Calculated properties

PBE+D3 gives Hg2Zn3SeTe4 (010) [Imm2] (8.7 Å thin film) (remark: doubtful: it includes the strain energy of another functional's geometry) a surface energy of 0.38 J m⁻². PET-OMat-S (machine-learned potential) predicts that RuNiSi4 (100) [C2/m] (6.2 Å thin film) has a surface energy of 1.22 J m⁻². PBE+D3(BJ) predicts that AuCuSn2 (010) [Imm2] (15.7 Å thin film) (remark: doubtful: it includes the strain energy of another functional's geometry) has a surface energy of 1.40 J m⁻². PBE+D3 predicts that alpha-quartz BeF2 (0001) [P3_121] (5.3 Å thin film) (remark: doubtful: it includes the strain energy of another functional's geometry) has a surface energy of 0.94 J m⁻². PBE gives TaGe2Sb (11-20) [R3m] (7.3 Å thin film) (remark: doubtful: it includes the strain energy of another functional's geometry) a surface energy of 0.52 J m⁻². AM05 predicts that the (0001) surface of alpha-quartz GeO2 [P3221] (7.6 Å film) has a surface energy of 0.81 J m⁻². PET-OMat-S (machine-learned potential) gives the (11-20) surface of GeSiCSn [P3m1] (5.6 Å film) a surface energy of 0.88 J m⁻². vdW-DF2 predicts that PdNi (10-10) [R-3m] (4.6 Å thin film) (remark: doubtful: it includes the strain energy of another functional's geometry) has a surface energy of 1.21 J m⁻². PET-OMat-S (machine-learned potential) gives the (010) surface of InGaAlP3 [Cm] (6.0 Å film) a surface energy of 0.76 J m⁻². MACE-MPA-0 (machine-learned potential) predicts that alpha-quartz SiO2 (0001) [P3_221] (5.5 Å thin film) has a surface energy of 2.20 J m⁻². Measurements on SiO2 (quartz, P3121) find a mean surface energy of 0.78 J/m² (powder). LAK predicts that PbSnTe2 (110) [P4/mmm] (9.5 Å thin film) (remark: doubtful: it includes the strain energy of another functional's geometry) has a surface energy of 0.21 J m⁻². PBE predicts that TiGeSi (010) [C2/c] (4.2 Å thin film) (remark: doubtful: it includes the strain energy of another functional's geometry) has a surface energy of 1.40 J m⁻². PET-OMat-S (machine-learned potential) gives Cd2Al5 (100) [I4/mmm] (7.4 Å thin film) a surface energy of 0.64 J m⁻². PET-OMat-S (machine-learned potential) gives Mn2NiAuSb2 (11-20) [R3m] (8.6 Å thin film) a surface energy of 0.81 J m⁻². PBEsol gives WSnTe4 (110) [Imma] (11.1 Å thin film) a surface energy of 0.17 J m⁻². vdW-DF-cx gives AlN (11-20) (6.3 Å thin film) (remark: doubtful: it includes the strain energy of another functional's geometry) a surface energy of 2.75 J m⁻². SevenNet-0 (machine-learned potential) gives Hf2CN (010) [Pmmn] (4.6 Å thin film) a surface energy of 1.36 J m⁻². PBEsol predicts that TaNb2N3 (010) [Amm2] (5.9 Å thin film) has a surface energy of 3.24 J m⁻². PBE predicts that the (11-20) surface of Ga2AlN3 [P3m1] (4.8 Å film) has a surface energy of 1.95 J m⁻². r2SCAN predicts that D03 Mg3La (110) (7.9 Å thin film) (remark: doubtful: it includes the strain energy of another functional's geometry) has a surface energy of 0.91 J m⁻². PBE predicts that Zr3Ga2 (100) [P4/mbm] (3.7 Å thin film) has a surface energy of 1.98 J m⁻². revPBE gives WP2 (010) [Cmc2_1] (22.3 Å thin film) (remark: doubtful: it includes the strain energy of another functional's geometry) a surface energy of 1.23 J m⁻². PET-OMat-S (machine-learned potential) predicts that TiVSi4 (010) [Amm2] (5.2 Å thin film) has a surface energy of 1.92 J m⁻². SCAN predicts that NaAlO2 (010) [Pna2_1] (10.6 Å thin film) (remark: doubtful: it includes the strain energy of another functional's geometry) has a surface energy of 1.58 J m⁻². PBEsol predicts that NdB6 (110) [Pm-3m] (8.7 Å thin film) has a surface energy of 3.07 J m⁻². LDA gives pyrite PdSe2 (010) (12.5 Å thin film) a surface energy of 0.45 J m⁻². PET-OMat-S (machine-learned potential) gives the (11-20) surface of NiAs-type CrTe [P63/mmc] (4.1 Å film) a surface energy of 0.22 J m⁻². PBEsol gives CoPd (11-20) [P-6m2] (9.3 Å thin film) a surface energy of 2.09 J m⁻². EAM (force field) predicts that WPt (001) [Pmma] (15.0 Å thin film) has a surface energy of 1.93 J m⁻². PBEsol predicts that CuAl3 (10-10) [P-3m1] (4.8 Å thin film) has a surface energy of 0.77 J m⁻². PBE gives Zr2CN (10-10) [P-3m1] (8.4 Å thin film) a surface energy of 2.32 J m⁻². PET-MAD-S 1.6 (machine-learned potential) gives CrSi2-type HfSn2 (0001) (12.6 Å thin film) a surface energy of 1.30 J m⁻².